We ran HSEsol on a two-dimensional structure of ScOBr and found that its ionization energy is 8.11 eV.
We ran DFT-r2SCAN on neutral antisite Al on the Ti sublattice (6-fold site) in hafnium titanium aluminum carbide Hf2Ti3Al2C3 [R-3m] (40-atom cell) and found that its mean outward shift of the defect site's first shell of neighbours is 0.006 Å and its largest shift of a host atom is 0.019 Å.